Computed values

With r2SCAN, we obtain for IrTiYO6 (C2/c, #15) a net magnetic moment of 0.00 μB per atom.
Calculations on CuIrLa4 (P2_1/m, #11) with r2SCAN yield a wavelength (dip in reflectance) of 440 nm and a reflectance (dip in reflectance) of 44 %.
With HSE06, we obtain for Bi4FeS7 (C2/m) an electron mass in the lightest direction of 0.13 m_e, an electron mass in the heaviest direction of 1.6 m_e, an electron density of states mass of 0.33 m_e, an effective density of conduction states at 300 K of 4.9e+18 per cm³, a hole mass of 1.1 m_e and a hole mass in the lightest direction of 0.77 m_e.
Calculations on In3MgLa4 (I4/mmm, #139) with r2SCAN yield a colour CIELAB (L*) of 81, a colour CIELAB (a*) of -3, a colour CIELAB (b*) of 0.00 and a colour CIELAB (C*) of 3.
With r2SCAN, we obtain for AuPd4Mn5 (P4/mmm, #123) a volume of 15.0 Å³ per atom.
With r2SCAN, we obtain for ordered Zr2In0.5Ga0.5 (P4/mcc, #124) an absorption of a small sphere in water (400 to 700 nm) of 19 μm²/μm³ and an absorption of a small sphere in water (700 to 1350 nm) of 6.6 μm²/μm³.
With r2SCAN, we obtain for AgLi2GeF8 (Cmmm, #65) a hole mass (along a) of 1.3 m_e.
Calculations on PtPdLaSb2 (P4/nmm, #129) with r2SCAN yield a unscreened plasma energy of free electrons of 3.84 eV, a least unscreened plasma energy over polarisations of 2.89 eV, a lowest plasmon of 13.96 eV, a sunlight absorbed by an opaque piece of 46 %, a daylight through a 10 nm film of 25 % and a width of hyperbolic range of 0.00 eV.
Calculations on AlMnY (Pnma, #62) with r2SCAN yield a mean Bader charge (Y) of 1.53 e, a mean Bader charge (Mn) of -0.68 e and a mean Bader charge (Al) of -0.85 e.
With r²SCAN + SOC, we obtain for BaAg2SiSe2S2 (Fmm2) a r2SCAN gap with the coupling of 1.05 eV.
Calculations on NbBa3O6 (P1, #1) with r2SCAN yield a net magnetic moment of 0.10 μB per atom.
Calculations on Rb2Ca2AsP (P4mm) with r²SCAN+rVV10 yield a computed band gap of 1.97 eV.